Within RPBE//r²SCAN+rVV10, the reaction O-WF5* + H → O-WF4* + HF (ligand's removal by a hydrogen atom; following O-H* + WF6 → O-WF5* + HF; the grafted W is bonded to one O of the surface) on (101)-oriented alpha-cristobalite SiO2 with a silanol number of 4.9 OH/nm2 (all single silanols) (in-plane supercell area of 1.63 nm²) (remark: not checked against measurements; no other adsorption site was searched) is found to have a ΔE_ads of the pre-reaction complex (negative when bound) of 0.02 eV.

Within HSE06-D3(BJ)//r²SCAN+rVV10, the etch step (*N)2(*NH)Si(CF3) + HCl(g) → (*N)2(*NH)SiCl + CHF3(g) (HCl replacing CF3) on β-Si3N4(0001) with 6.0 NH2 and 6.0 NH per nm² (1.50 nm² cell) (remark: not checked against measurements) is found to have a ΔE_ads prior to reaction (< 0 when bound) of -0.22 eV, a reaction energy ΔEr (free reactants → free products) of -1.35 eV, a final-state energy relative to the separated reactants (products still adsorbed) of -1.68 eV and a desorption energy E_des of the volatile product of 0.32 eV.